DFT results

HSE06 run on YIn2(BO3)3 (space group P-3c1) finished: magnetic moment = 0.00 μB per atom
r2SCAN run on Ti3Ge (space group Cmcm) finished: magnetic moment = 0.00 μB per atom
r2SCAN run on ordered Rb0.5K0.5Si (space group I41/acd) finished: magnetic moment = 0.00 μB per atom
r2SCAN run on CaPdAlSi2 (space group I-4m2) finished: magnetic moment = 0.00 μB per atom
r2SCAN run on La2Ir (space group R-3m) (remark: the magnetic order is undecided) finished: magnetic moment = 0.13 μB per atom
r²SCAN+D4 run on GaSCl (space group P3m1) finished: magnetic moment = 0.00 μB per atom
r²SCAN+rVV10 run on Ga2AlSe3 (space group P-31m) finished: magnetic moment = 0.00 μB per atom
r²SCAN+rVV10 run on CaBi2Te4 (space group R-3m) finished: magnetic moment = 0.00 μB per atom
r²SCAN+rVV10 run on CsKZnBe2Te4 (space group C2/m) finished: magnetic moment = 0.00 μB per atom
r2SCAN run on Nb32Ge15C (space group Cm) finished: magnetic moment = 0.00 μB per atom
r2SCAN run on WRu2Ir (space group P4/mmm) finished: magnetic moment = 0.00 μB per atom
r2SCAN run on HfO2 (space group P-3m1) finished: magnetic moment = 0.00 μB per atom
r²SCAN+U run on tenorite (CuO) finished: magnetic moment = 0.00 μB per atom
r2SCAN run on MnSc14HfO24 (space group P-1) (remark: the magnetic order is undecided) finished: magnetic moment = 0.12 μB per atom
OFR2 run on Fe3Zn (space group Fm-3m) finished: magnetic moment = 1.81 μB per atom
r²SCAN+U run on FeAsO3 (space group C2/m) finished: magnetic moment = 0.00 μB per atom